Calculations on substitutional Ce on the Sr site in orthorhombic strontium copper oxide SrCu2O3 (Cmmm) (1/6 substitution) with PBEsol yield a unit cell dimension a of 3.951 Å, a b-axis length of 11.38 Å, a lattice constant c of 3.426 Å, an average distance from the impurity site to the 8 nearest atoms of 2.426 Å and a relative variation of the volume per atom of -1.288 %.
With r²SCAN, we obtain for substitutional Sc on the Ca site in orthorhombic CaGeO3 perovskite (1/8 substitution) a unit cell dimension a of 5.341 Å, a b-axis length of 7.463 Å, a lattice constant c of 5.255 Å, an average distance from the impurity site to the 8 nearest atoms of 2.319 Å and a relative variation of the volume per atom of 1.143 %.
Calculations on substitutional Ir on the Pd site in monoclinic cesium palladium antimonide Cs2PdSb2 (C2/c) (1/6 substitution) with r²SCAN yield a unit cell dimension a of 7.663 Å, a b-axis length of 15.37 Å, a lattice constant c of 6.760 Å, an average distance from the impurity site to the 4 nearest atoms of 2.655 Å and a relative variation of the volume per atom of -0.645 %.
Calculations on Br substituting for O (site 1 of 4) in Sr3Sn2O7 (Cmcm) (1 in 28) with r²SCAN yield a unit cell dimension a of 21.14 Å, a b-axis length of 5.846 Å, a lattice constant c of 5.756 Å, an average distance from the impurity site to the 2 nearest atoms of 2.563 Å and a relative variation of the volume per atom of 4.386 %.
With r²SCAN, we obtain for substitutional Sr on the Ba site (18-fold site) in orthorhombic barium iridium germanide Ba3Ir4Ge16 (Fmmm) (1/6 substitution) a unit cell dimension a of 9.259 Å, a b-axis length of 9.260 Å, a lattice constant c of 22.36 Å, an average distance from the impurity site to the 18 nearest atoms of 3.505 Å and a relative variation of the volume per atom of -0.435 %.
Calculations on substitutional Tl on the Ga site (site 1 of 3) in orthorhombic barium silver gallium germanide Ba2AgGa4Ge3 (C222) (1/12 substitution) with r²SCAN yield a unit cell dimension a of 6.687 Å, a b-axis length of 6.702 Å, a lattice constant c of 10.46 Å, an average distance from the impurity site to the 4 nearest atoms of 2.870 Å and a relative variation of the volume per atom of 1.957 %.
Calculations on tetragonal intermetallic RhZn2Ga (P4/mmm) with r²SCAN yield a unit cell dimension a of 3.747 Å and a lattice constant c of 3.911 Å.
With HSE06, we obtain for monoclinic La3 N1 O1 S2 (C2/m) a unit cell dimension a of 15.85 Å, a b-axis length of 4.076 Å, a lattice constant c of 10.05 Å, a volumetric mass density of 5.276 g/cm^3, a ⟨d_NN⟩ of 2.499 Å and an angle β between the conventional lattice vectors a and c of 98.02 degrees.
Calculations on substitutional Cd on the Ti site in monoclinic intermetallic Ti2Pd3 (C2/m) (1/12 substitution) with PBEsol yield a unit cell dimension a of 4.654 Å, a b-axis length of 14.19 Å, a lattice constant c of 4.593 Å, an average distance from the impurity site to the 12 nearest atoms of 2.875 Å and a relative variation of the volume per atom of 0.654 %.
With r²SCAN, we obtain for substitutional Bi on the Ge site (site 9 of 13) in rhombohedral ordered Ge0.8125Si0.1875 (R3m) (1/39 substitution) a unit cell dimension a of 4.012 Å, a lattice constant c of 78.32 Å, an average distance from the impurity site to the 4 nearest atoms of 2.709 Å and a relative variation of the volume per atom of 2.241 %.
Calculations on Mg substituting for Si in FeB-type TiSi (Pnma) (12.5% Mg) with r²SCAN yield a unit cell dimension a of 6.569 Å, a b-axis length of 3.676 Å, a lattice constant c of 5.053 Å, an average distance from the impurity site to the 9 nearest atoms of 2.691 Å and a relative variation of the volume per atom of 3.496 %.
Calculations on substitutional Co on the Ni site in orthorhombic copper nickel iridium sulfide CuNiIrS4 (Imma) (1/4 substitution) with PBEsol yield a unit cell dimension a of 6.722 Å, a b-axis length of 6.901 Å, a lattice constant c of 9.569 Å, an average distance from the impurity site to the 6 nearest atoms of 2.251 Å and a relative variation of the volume per atom of -0.410 %.
Calculations on tetragonal calcium lead titanium oxide CaPbTi2O6 (P4mm) with r²SCAN yield a unit cell dimension a of 3.846 Å.
With r²SCAN, we obtain for substitutional Cd on the W site in MoPt2-type WPt2 (1/9 substitution) a unit cell dimension a of 2.782 Å, a b-axis length of 3.952 Å, a lattice constant c of 8.360 Å, an average distance from the impurity site to the 12 nearest atoms of 2.829 Å and a relative variation of the volume per atom of 1.020 %.
Calculations on hexagonal Al1 C2 Cr4 Ge1 (P-6m2) with r²SCAN yield a unit cell dimension a of 2.869 Å, a lattice constant c of 12.29 Å, a volumetric mass density of 6.285 g/cm^3, a ⟨d_NN⟩ of 2.121 Å and a closest atom–atom distance of 1.950 Å.
Calculations on monoclinic barium gold bismuth selenide BaAuBiSe3 (P21/m) with PBEsol yield a unit cell dimension a of 8.649 Å, a b-axis length of 4.246 Å, a lattice constant c of 9.360 Å, a volumetric mass density of 7.747 g/cm^3, a ⟨d_NN⟩ of 2.853 Å and an angle β between the conventional lattice vectors a and c of 103.3 degrees.